[r2SCAN on HSE06 geometries] m-HfO2, Nb-O pair (Nb_{Hf}–O_{i}), charge 0, spin 1/2, about C1 symmetry, nucleus: O with 3 Hf at 2.05 to 2.10 Å, 4.4 Å from the atom with the most spin (remark: this charge is never the stable one): net spin within the atom's Voronoi cell = 0.021 electrons